When the reaction O-H* + Hf(NMe2)4 → O-Hf(NMe2)3* + HNMe2 (Hf(NMe2)4 = tetrakis(dimethylamido)hafnium) at a full inhibitor layer of 1,2-ethanedithiol (bound by ethanedithiol + OH* → C2H5S2* + H2O; 3.3 per nm²) on amorphous HfO2 with 6.7 OH/nm² (10 Pa gas pressure, 1.19 nm² cell) is calculated with transition-state theory on ωB97M-V//r2SCAN+rVV10 (remark: not checked against measurements; a surface atom is drawn up, over an unknown barrier; from a constrained structure, not a true saddle; one patch of a glass that a learned potential made; with estimated vibrations), the log10 of the net turnover frequency in s⁻¹ at 150 °C, neglecting competing reactions is -14.0, the log10 of the net turnover frequency in s⁻¹ at 250 °C, neglecting competing reactions is -12.4 and the log10 of the net turnover frequency in s⁻¹ at 350 °C, neglecting competing reactions is -11.2.
When MoF6 adsorbed on a full inhibitor layer of aniline (bound by aniline → C6H6N* + ½ H2; 2.7 per nm²) on clean (110) facet of W (10 Pa gas pressure, 1.48 nm² cell) is calculated with transition-state theory on rev-vdW-DF2//r2SCAN+rVV10 (remark: not checked against measurements; with estimated vibrations), the log10 of the equilibrium fractional coverage by the intact molecule at 400 °C, ignoring reactions is -0.1.
We ran transition-state theory on rev-vdW-DF2//r2SCAN+rVV10 on the reaction MoCl5 → MoCl4* + Cl* at a full inhibitor layer of octylphosphonic acid (bound by OctPO3H2 → PC8H18O3* + ½ H2; 5.0 per nm²) on clean TiN(100) surface (10 Pa gas pressure, 1.78 nm² cell) (remark: not checked against measurements; a product has no bond to the surface, and might desorb; an unconfirmed saddle; with estimated vibrations) and found that its base-10 logarithm of the reverse rate coefficient in s⁻¹ at 400 °C is -0.7.
When dicobalt hexacarbonyl tert-butylacetylene adsorbed on methylated amorphous SiO2 with 2.8 Si-CH3/nm² and 1.4 OH/nm² (model of SiOCH) (A = 1.45 nm² per cell) is calculated with transition-state theory on ωB97M-V//r2SCAN+rVV10 (remark: not checked against measurements; its electronic state is in doubt; one patch of a glass that a learned potential made; the slab may have a lower form), the Arrhenius E_des for intact molecular desorption at 250 °C is 0.71 eV, the log10 of the first-order rate constant for molecular desorption in s⁻¹ at 150 °C is 10.1, the log10 of the first-order rate constant for molecular desorption in s⁻¹ at 250 °C is 11.7 and the log10 of the first-order rate constant for molecular desorption in s⁻¹ at 350 °C is 12.8.
We ran transition-state theory on r2SCAN+rVV10 on MoO2Cl2 adsorbed on a full inhibitor layer of (dimethylamino)trimethylsilane (bound by SiMe3(NMe2) → SiC3H9* + C2H6N*; 1.1 per nm²), less one molecule per cell, on Ru(0001), with a quarter layer of O in hcp hollows (2×2) (1.76 nm² cell, gas at 10 Pa) (remark: not checked against measurements; with estimated vibrations) and found that its log10 of the equilibrium fractional coverage by the intact molecule at 400 °C, ignoring reactions is 0.0.